{"compound": "MoH2Cp2 adsorbed on Si-terminated tetragonal MoSi2(112) precovered with 4.8 CH3 per nm²", "system": "A = 1.65 nm²", "method": "r2SCAN+rVV10//rev-vdW-DF2", "remark": "a rough estimate, and no saddle", "molecular penetration barrier of the covering layer, gas-phase reference [eV]": 0.20}
{"compound": "H2 adsorbed on Mo(321) with an I precoverage of 6.3 nm⁻²", "system": "A = 1.11 nm²", "method": "r2SCAN+rVV10//rev-vdW-DF2", "remark": "a rough estimate, and no saddle", "molecular penetration barrier of the covering layer, gas-phase reference [eV]": 0.30}